BaLaAgS3 [Cmcm] by SevenNet-l3i5 (machine-learned potential) → atomic volume 26.7 Å^3/atom
PtPd3Sc2 [R-3m, #166] by r2SCAN meta-GGA → D_calc 9.730 g/cc, nearest-neighbor distance averaged over all atoms 2.770 Å, lattice parameter along the a axis 5.225 Å, cell length c 13.09 Å, mean Pd-site bond distance (CN = 12) 2.860 Å